Computed values

Crystal, Symmetry, Case, Method, Remark, Result
tantalum ditelluride, "P6_3/mmc, #194", "isolated sheet, 1 monolayer", PBE+D3(BJ), -, density of states N(E) averaged over approximately EF ± 0.2 eV 0.684 states/eV per atom
CoNi3B2(110), "Fmm2, #42", slab thickness = 3.6 Å, GGA-PBEsol, -, density of states N(E) averaged over approximately EF ± 0.2 eV 0.961 states/eV per atom; spin polarisation near the Fermi level -48.39 %; maximum site-projected spin moment 1.204 μ_B
Ti2Sn, "P6_3/mmc, #194", -, GGA-PBE, doubtful, density of states N(E) averaged over approximately EF ± 0.2 eV 0.547 states/eV per atom
CoNiAl2(001), "P2_1, #4", slab thickness = 13.7 Å, GGA-PBE, -, density of states N(E) averaged over approximately EF ± 0.2 eV 0.689 states/eV per atom
PdHg, -, "(110) film, about 11 Å thick", LDA, -, density of states N(E) averaged over approximately EF ± 0.2 eV 0.352 states/eV per atom
lanthanum monoselenide, -, "thin film exposing the (001) face, thickness of about 9 Å, with substitution of the outermost La by Sc", LDA+SOC, -, density of states N(E) averaged over approximately EF ± 0.2 eV 0.684 states/eV per atom
NbGeCSi, "P3m1, #156", -, GGA-PBEsol, -, density of states N(E) averaged over approximately EF ± 0.2 eV 0.348 states/eV per atom; ⟨vF⟩ 5.840 10⁵ m/s
SnSi2(110), "I4_1/amd, #141", slab thickness = 8.7 Å, LDA, -, density of states N(E) averaged over approximately EF ± 0.2 eV 0.509 states/eV per atom